{"compound": "gaseous IrOBr4", "system": "name: tetrabromooxoiridium", "method": "ωB97M-V//ωB97X-D3(BJ)", "remark": "not checked against measurements", "ionization energy (adiabatic, cation rearranged) [eV]": 9.17, "vertical electron affinity [eV]": 4.03, "adiabatic electron affinity (EA_a) [eV]": 4.61, "anion vertical electron detachment energy (VEDE) [eV]": 5.01}
{"compound": "gaseous GaMe2(NSi2H6)", "system": "name: (disilylamido)dimethylgallium", "method": "B2GP-PLYP-D3(BJ)//ωB97X-D3(BJ)", "remark": "not checked against measurements", "first adiabatic ionization energy [eV]": 8.57, "adiabatic electron affinity (EA_a) [eV]": 0.28, "anion vertical electron detachment energy (VEDE) [eV]": 1.35}
{"compound": "gaseous GeCl2", "system": "name: germanium dichloride", "method": "r²SCAN-D4//ωB97X-D3(BJ)", "remark": "not checked against measurements", "first adiabatic ionization energy [eV]": 9.99, "vertical electron affinity [eV]": 1.26, "adiabatic electron affinity (EA_a) [eV]": 1.52, "anion vertical electron detachment energy (VEDE) [eV]": 1.71}
{"compound": "gaseous RuF6", "system": "name: ruthenium hexafluoride", "method": "ωB97M-V//ωB97X-D3(BJ)", "remark": "not checked against measurements; a ground state's spin is unsure; the ion may have a lower form", "first adiabatic ionization energy [eV]": 13.74}
{"compound": "gaseous NbI5", "system": "name: niobium pentaiodide", "method": "PBE0-D3(BJ)//ωB97X-D3(BJ)", "remark": "not checked against measurements", "ionization energy (adiabatic, cation rearranged) [eV]": 8.02, "adiabatic electron affinity (EA_a) [eV]": 3.48}
{"compound": "gaseous SrBr2", "system": "name: strontium dibromide", "method": "r²SCAN-D4//ωB97X-D3(BJ)", "remark": "not checked against measurements", "first adiabatic ionization energy [eV]": 8.55, "vertical electron affinity [eV]": 1.01, "adiabatic electron affinity (EA_a) [eV]": 1.20, "anion vertical electron detachment energy (VEDE) [eV]": 1.29}
{"compound": "gaseous CoOF2", "system": "name: difluorooxocobalt", "method": "r²SCAN-D4//ωB97X-D3(BJ)", "remark": "not checked against measurements; lacks the spin-orbit correction", "first adiabatic ionization energy [eV]": 12.50}
{"compound": "gaseous CoBr", "system": "name: cobalt monobromide", "method": "B2GP-PLYP-D3(BJ)//ωB97X-D3(BJ)", "remark": "not checked against measurements; spin-contaminated; an electronic state is unsure", "first adiabatic ionization energy [eV]": 8.09, "vertical electron affinity [eV]": 1.61}
{"compound": "gaseous Fe(CO)3(N2)", "system": "name: tricarbonyl(dinitrogen)iron", "method": "PBE0-D3(BJ)//ωB97X-D3(BJ)", "remark": "not checked against measurements; a ground state's spin is unsure", "first adiabatic ionization energy [eV]": 7.05}
{"compound": "gaseous ZnMe(nPr)", "system": "name: methyl(propyl)zinc", "method": "PBE0-D3(BJ)//ωB97X-D3(BJ)", "remark": "not checked against measurements", "first adiabatic ionization energy [eV]": 8.19}
{"compound": "gaseous AlMeI2", "system": "name: diiodo(methyl)aluminium", "method": "r²SCAN-D4//ωB97X-D3(BJ)", "first adiabatic ionization energy [eV]": 8.95}
{"compound": "gaseous ZnMeI", "system": "name: iodo(methyl)zinc", "method": "ωB97M-V//ωB97X-D3(BJ)", "remark": "not checked against measurements", "first adiabatic ionization energy [eV]": 9.27, "adiabatic electron affinity (EA_a) [eV]": 0.37}
{"compound": "gaseous CF", "system": "name: carbon monofluoride", "method": "CCSD(T)//ωB97X-D3(BJ)", "first adiabatic ionization energy [eV]": 9.06, "adiabatic electron affinity (EA_a) [eV]": 0.42}
{"compound": "gaseous Si(nPr)F", "system": "name: fluoro(propyl)silicon", "method": "ωB97M-V//ωB97X-D3(BJ)", "remark": "not checked against measurements", "first adiabatic ionization energy [eV]": 8.30}
{"compound": "gaseous CF3CF2CF2CF2CF2CF2", "method": "ωB97M-V//ωB97X-D3(BJ)", "remark": "not checked against measurements", "first adiabatic ionization energy [eV]": 8.82}
{"compound": "gaseous InH3(SMe2)", "system": "name: (dimethyl sulfide)trihydridoindium", "method": "PBE0-D3(BJ)//ωB97X-D3(BJ)", "remark": "not checked against measurements; DFT may falsely share the charge between the ion's pieces", "first adiabatic ionization energy (cation fragmented but still loosely held together) [eV]": 7.98}